First-principles data

Task: estimate the transition-state theory on r2SCAN+rVV10 result for the reaction I* + H* → HI(g) (recombinative desorption) at two bonded surface atoms (Ge-I and Ge-H) on otherwise hydrogen-covered germanium (110) surface (1.36 nm² cell) (remark: this method missed its lab check on barriers; the products lie above the transition state).
Answer: lg(k/s⁻¹) at 300 °C -3.8, lg(k/s⁻¹) at 400 °C -1.3 and lg(k/s⁻¹) at 500 °C 0.7

Task: estimate the HISS result for one H substituting for O in amorphous Ga-Sn-Zn oxide (Ga:Sn:Zn = 1:2:4) (mean over sites, Fermi level at the conduction band minimum, against ½O2 and ½H2) (remark: a learned potential made the glass; not checked against measurements).
Answer: formation energy in charge state +1 3.71 eV

Q: What does PBEsol ΔSCF on r2SCAN+rVV10 geometries give for a Hf atom (bonded to 3 N and 5 C, and to F of the surface) of intact adsorbed HfCp(NMe2)3 on fluorinated m-HfO2(-111) at a coverage of 18.3 F atoms nm⁻² (coverage 0.76 per nm²) (remark: not checked against measurements; the surface is metastable, as it has a lower form; a bond of the surface opens; less sure for a transition metal in a compound)?
A: The core-level shift (CLS) of Hf 4f7/2 referenced to Hf with 3 N and 5 C bonded neighbors in the isolated HfCp(NMe2)3 molecule is 1.99 eV.

Task: estimate the harmonic transition-state theory on rev-vdW-DF2 result for dissociation of adsorbed Si2Cl6 into adsorbed SiCl2SiCl3 and adsorbed Cl on Ni-terminated δ-Ni2Si(100), axes ordered b < a < c, at a PF3 precoverage of 1.9 nm⁻² (1.05 nm² cell) (remark: this method missed its lab check on clean surfaces' barriers; may be too fast, as any rise to the separated fragments isn't counted).
Answer: log10 of the forward rate constant in s⁻¹ at 200 °C 8.4, log10 of the forward rate constant in s⁻¹ at 300 °C 9.1 and log10 of the forward rate constant in s⁻¹ at 400 °C 9.5